First-principles data

Compound & Symmetry & Theory & Remark & Formation energy [eV/atom] \\
\hline
AlGa3N3As & Cm, monoclinic & DFT-HSE06 & - & -0.38 \\
PtNiCu2 & I4/mmm & DFT-HSE06 & doubtful: it includes the strain energy of another functional's geometry & -0.04 \\
NaCdP & P63/mmc, hexagonal & DFT-r2SCAN & - & -0.39 \\
CaGaN & P4/mmm, tetragonal & DFT-PBEsol & - & -0.54 \\
BaAl2S4 & Cccm, orthorhombic & DFT-r2SCAN & - & -1.76 \\
CaGa2As2 & R-3m, rhombohedral & r2SCAN-L & - & -0.73 \\
NaCuCdS2 & P3m1, trigonal & DFT-r2SCAN & - & -0.81 \\
HfTa3CN3 & Pm-3m, cubic & PET-OMAD-S (machine-learned potential) & - & -1.21 \\